First-principles data

formula, system, functional, remark, result
β-Si₃N₄(0001) surface with 6.0 NH₂ groups and 6.0 NH groups per nm², "etch step (*N)2Si(OH)2 + HF(g) → (*N)SiF(OH)2 + *NH (HF breaking the Si-N back bond; once the site has reacted with 1 H2O; the site also has a dative bond to *NH2), 1.50 nm² cell", r2SCAN+rVV10, -, Si-F distance at the transition state (a bond that the reaction forms) 2.53 Å; N-H distance at the transition state (a bond that the reaction forms) 1.33 Å; scissile F–H bond length in the transition structure 1.14 angstrom; scissile Si–N bond length in the transition structure 2.06 angstrom; lower limit of the transition-state imaginary vibrational frequency 402 cm-1
"Si(100)-(2×1), with one Br on each dimer atom", "etch step (*Si)2(*SiBr)SiBr + HF(g) → (*Si)2SiBrF + *SiHBr (HF breaking the Si-Si dimer bond), 1.18 nm² cell", r2SCAN+rVV10, -, Si-F distance at the transition state (a bond that the reaction forms) 1.81 Å; Si-H distance at the transition state (a bond that the reaction forms) 1.84 Å; scissile F–H bond length in the transition structure 1.13 angstrom; scissile Si–Si bond length in the transition-state geometry 2.84 angstrom; lower limit of the transition-state imaginary vibrational frequency 1000 cm-1
bare W(110) surface, "reaction F* + SiF3* → SiF4 (ligand's removal by a reducing agent's fragment; following SiF4 → SiF3* + F*; the grafted Si is bonded to three W of the surface), 1.13 nm² cell", r2SCAN+rVV10, the saddle covers only part of the step, "transition-state interatomic distance of the Si–F bond made in the reaction 2.22 angstrom; TS bond length r(Si–W), shortest of 3 bonds broken in the reaction 2.76 angstrom; length of the longest of 3 scissile Si–W bonds in the TS geometry 4.49 angstrom; TS bond length r(F–W), shortest of 4 bonds broken in the reaction 2.08 angstrom; length of the longest of 4 scissile F–W bonds in the TS geometry 3.97 angstrom; lower limit of the transition-state imaginary frequency 29 cm-1"